Crystal, Space group, System, Method, Remark, Energy of substitution [eV]
Sr3Sc4O9, "R3, no. 146", "K incorporated on the Sr sublattice (site 3 of 3), 1 in 6", r²SCAN+D3(BJ)-ATM, -, 4.5
face-centered cubic palladium, -, "Nb on a lattice site, 1 in 27", r²SCAN+SOC, -, -3.0
Ga4NP2As, Cm, "Te substituting for P (site 2 of 2), 1 in 8", hybrid DFT (HSE06), -, 1.2
CdHgOSe, "Pca21, no. 29", "Cu incorporated on the Hg sublattice, 1 in 8", DFT (r2SCAN), doubtful: it includes the strain energy of another functional's geometry, 0.3
Ga3Al3P5Sb, Cm, "Mg substituting for Al (site 1 of 3), 1 in 9", vdW-DF-C09, doubtful: it includes the strain energy of another functional's geometry, 0.6
Cu2CdSiS4, Pmn21, "Sb substituting for Si, 1 in 4", r²SCAN+D3(BJ), -, 2.8
CrCo5As, "P4/mmm, no. 123", "Ni incorporated on the Co sublattice (12-fold site), 1 in 20", DFT (PBEsol), -, 0.0
LaScBi2O6, "R3, no. 146", "N incorporated on the O sublattice (site 2 of 2), 1 in 24", r²SCAN+D3(BJ), doubtful: it includes the strain energy of another functional's geometry, 4.5